{"compound": "antipolar Pbca Hf0.5Zr0.5O2 (010) slab in vacuum (6 cation layers)", "system": "indexed with a = 10.0 Å, b = 5.2 Å, c = 5.1 Å, alternating Hf/Zr planes, +1.5% in-plane biaxial strain, unpassivated", "method": "r2SCAN+rVV10", "remark": "not checked against measurements", "average bond length d_avg of O coordinated to 2 metal atoms at the surface with higher E_vac [angstrom]": 1.96, "⟨q_Bader⟩ of O bound to 2 cations at the higher-E_vac surface [e]": -1.21, "average bond length d_avg of O coordinated to 3 metal atoms at the surface with higher E_vac [angstrom]": 2.10, "⟨q_Bader⟩ of O bound to 3 cations at the higher-E_vac surface [e]": -1.33, "average bond length d_avg of O coordinated to 4 metal atoms at the surface with higher E_vac [angstrom]": 2.28, "⟨q_Bader⟩ of O bound to 4 cations at the higher-E_vac surface [e]": -1.38}